Computed values

BaMnO(BO3) (space group Pnma, No. 62), (101) surface, top layer O (out of BaO3), then B, Ba, BaO2 (out of BaO3) and O, from the bulk band edges | HSE06 | VBM depth below vacuum: 5.0 eV
LiSbF6 (space group R-3, No. 148), sulfur dopant on a fluorine site, in the growth that favours it most | r2SCAN with HSE06 band edges (remark: further charges may be stable) | formation energy (charge +3, Fermi level at VBM): -5.90 eV | formation energy (charge +2, Fermi level at VBM): -3.89 eV | formation energy (charge +1, Fermi level at VBM): -1.07 eV | formation energy (charge 0, Fermi level at VBM): 2.37 eV | formation energy (charge -1, Fermi level at VBM): 8.29 eV